When gaseous SiH3(NHtBu)⁺ (doublet, cation of: (tert-butylamino)silane) is calculated with ωB97X-D3(BJ), the center-to-ligand Si-H separation is 1.472 Å, the Si–N interatomic distance is 1.831 Å, the minimum H-Si-H angle is 114 deg, the maximum bond angle θ(H-Si-H) is 115 deg, the smallest hydrogen–silicon–nitrogen angle is 103 deg and the maximum bond angle θ(H-Si-N) is 105 deg. We ran B3LYP-D4/C-PCM on the first transition state in the aqueous cleavage of the Si-H bond of Si(SiH3)3-H (a cluster model of silicon) by F⁻ with NH4⁺ (3 further explicit waters, etchant at 1 mol/L, its parts already together, associative path; at this point: Si-F forms) and found that its silicon–hydrogen separation along the bond to the leaving group is 1.485 Å, its magnitude of the imaginary wavenumber is 105 cm-1, its incipient Si–F bond length is 2.233 Å and its angle between the forming bond and the leaving-group bond is 80 deg. We ran ωB97X-D3(BJ) on the transition state of the gas-phase abstraction SiHCl3 + CH3 → SiCl3 + CH4 (doublet path) and found that its bond-breaking Si···H distance is 1.58 Å, its MBO of the breaking Si–H bond is 0.73, its d(C–H) of the forming bond is 1.58 Å and its C–H Mayer bond order (forming bond) is 0.28. We ran B3LYP-D4/C-PCM on the intermediate in the aqueous oxidation of the Si-H bond of SiH2(GeH3)-H (a cluster model of SiGe) by peracetic acid (3 further explicit waters, etchant at 1 mol/L, multistep oxidation; at this point: adduct) and found that its silicon–hydrogen separation along the bond to the leaving group is 1.492 Å, its silicon–oxygen distance in the new bond is 1.980 Å and its angle subtended at the central atom by the added group and the leaving group is 79 deg.